Ru (#194), Ta_Ru-C_i pair, supercell of 96 sites, pair distance 3.60 Å, 2 shared host neighbours, C with 6 neighbouring Ru / r²SCAN (remark: not checked against measurements) / binding energy (positive if they attract) 0.095 eV